Calculated properties

With RPBE, we obtain for an ordered alloy with Be substituting for 1 of 16 Mo atoms in Mo in Im-3m, cubic (charge-neutral Mo<sub>15</sub>Be cell with Pm-3m symmetry, uniaxial tensile loading along [100], all other stress components relaxed to zero) a true tensile stress at 1% strain of 3.11 GPa, a true tensile stress at 2.5% strain of 7.42 GPa, a true tensile stress at 5% strain of 13.6 GPa, a true tensile stress at 7.5% strain of 18.5 GPa, a true tensile stress at 10% strain of 22.0 GPa and a true tensile stress at 11.2% strain of 22.9 GPa.
With PBEsol, we obtain for SiC in P63mc (wurtzite structure, in tension along [2-1-10], other stresses relaxed) a true tensile stress at 15% strain of 47.9 GPa, a true tensile stress at 17.5% strain of 51.7 GPa, a true tensile stress at 20% strain of 54.5 GPa, a true tensile stress at 22.5% strain of 56.6 GPa, a true tensile stress at 25% strain of 57.8 GPa and a true tensile stress at 27.5% strain of 58.1 GPa.